r²SCAN predicts that a (010)-oriented surface of Sc4AsTe3 in Cmmm (outermost layer Sc, subsurface 2 Te) has an electron work function of 3.2 eV.
r²SCAN with HSE06 band edges gives Er_Tb in Tb3ONSe2 in C2/m (4i site at (0.39, 0, 0.06), under the growth conditions most favorable for the defect) a defect formation energy at mid-gap of 0.12 eV.
HSE06 gives a (100)-oriented surface of MgZnS2 in P-4m2 (outermost layer ZnS, subsurface MgS, from the bulk band edges) a conduction band minimum below the vacuum level of 3.5 eV.
HSE06 gives O vacancy in ZnC2O4 in P21/c (site 4e at 0.36 0.71 0.64) (remark: further charges may be stable) a charge-state transition level (2+/0) referenced to the VBM of 2.07 eV, a charge-state transition level (2+/0) under the CBM of 3.11 eV, a charge-state transition level (0/1−) referenced to the VBM of 4.21 eV, a charge-state transition level (0/1−) under the CBM of 0.97 eV, a charge-state transition level (1−/2−) referenced to the VBM of 4.59 eV and a charge-state transition level (1−/2−) under the CBM of 0.59 eV.
r²SCAN gives a (210)-oriented surface of Ga4As3P in P-43m (outermost layer a half layer of As, subsurface 2 Ga) an E − E_VBM of occupied surface states of 0.48 eV and a mean of the two principal surface stresses (tension positive) of 0.5 N/m.
r²SCAN with HSE06 band edges gives Mo on V's site in alpha-Zn2V2O7 in C2/c (remark: further charges may be stable) a full width at half maximum of the emission band at 300 K for hole capture at charge 0 of 0.56 eV.
r²SCAN predicts that a (101)-oriented surface of Pt2AuAl in P4/mmm (outermost layer a half layer of Au, subsurface Pt) has an electron work function of 5.0 eV.
r²SCAN with HSE06 band edges predicts that Al_Cu in Cu2Al2SeS3 in C2 has a charge-state transition level (2+/0) referenced to the VBM of 1.72 eV, a charge-state transition level (2+/0) under the CBM of 1.13 eV, a charge-state transition level (0/2−) referenced to the VBM of 2.82 eV and a charge-state transition level (0/2−) under the CBM of 0.03 eV.
HSE06 predicts that the F_O–F_O complex in InGaZnO4 in P2/m (modeled as an ordered alloy) has a pair binding energy ((F_O-F_O)[2+] from F_O[1+] + F_O[1+], > 0 is attractive) of -0.25 eV.
r²SCAN predicts that the (11-1) surface of Cu2ScO4 in C2/c (ending in O over O and 3 Cu, from the bulk band edges) has an E_vac − E_VBM of 6.9 eV.
r²SCAN with HSE06 band edges predicts that K_Ba in Ba4Zr3O10 in I4/mmm (4e site (0, 0, 0.3)) has a spectral width of the emission at T = 300 K (e⁻ capture, initial q = 0) of 0.64 eV.
HSE06 predicts that the S_C–O_C complex in 4H-SiC (remark: shallow levels aren't counted) has a q_min (most negative stable charge) of 0 e.